Relaxed structures from a DFT study of the aqueous cleavage of the Sn-O bond of Sn(OH)3-OIn(OH)2(H2O) (a cluster model of an oxide of In, Ga, Zn or Sn, such as IGZO or ITO) by OH⁻; 3 further explicit waters, hydrolysis

They can include metastable forms and fragments. Learned potentials proposed many of the starting structures.

The products' complex (14 H, 1 In, 11 O and 1 Sn atoms, charge -1, singlet), relaxed in B3LYP-D4 in a continuum of water:
27
pbc="F F F"
O -0.674 -4.182 -1.229
In -1.149 -2.201 -0.838
O -0.827 -0.539 -2.092
O 1.535 3.216 -0.893
O -3.241 -2.392 -0.957
Sn 1.09 1.877 0.605
O -0.735 1.511 -0.619
O 2.804 2.13 1.716
O 0.301 0.426 1.888
O -0.025 3.323 1.555
O -1.263 -1.449 1.239
O 1.062 -2.042 -0.314
O 2.001 0.334 -0.449
H -1.486 -4.661 -1.45
H -0.766 0.664 -1.229
H -0.615 -0.675 1.488
H 2.462 3.488 -0.815
H -1.545 1.496 -0.085
H 2.666 2.826 2.377
H 0.989 0.085 2.48
H -0.418 2.945 2.356
H -2.158 -1.151 1.468
H -1.585 -0.432 -2.686
H -3.646 -1.516 -0.869
H 1.439 -1.091 -0.391
H 2.178 0.606 -1.362
H 1.604 -2.598 -0.895

The reactants' complex (14 H, 1 In, 11 O and 1 Sn atoms, charge -1, singlet), relaxed in B3LYP-D4 in a continuum of water:
27
pbc="F F F"
O 1.926 0.291 -3.301
In 0.51 0.46 -1.764
O -1.186 1.158 -2.791
O -0.088 -1.727 -1.756
O -0.552 0.729 0.117
Sn -0.862 -0.498 1.858
O -0.588 1.179 3.044
O -1.097 -2.112 0.545
O -1.033 -1.699 3.53
O 1.197 -0.887 1.826
O 1.298 2.633 -1.303
O 2.196 -0.199 -0.411
O -2.894 -0.167 1.657
H 1.496 0.487 -4.147
H -0.93 1.419 -3.688
H -0.773 -1.91 -2.418
H -0.51 -1.934 -0.836
H -0.361 1.935 2.483
H -0.784 -2.932 0.955
H -1.965 -1.771 3.784
H 1.633 -0.393 2.537
H 1.111 2.884 -0.382
H 2.262 2.711 -1.396
H -1.379 1.198 -0.072
H 1.835 -0.498 0.507
H -3.142 0.597 2.2
H 2.681 -0.955 -0.777
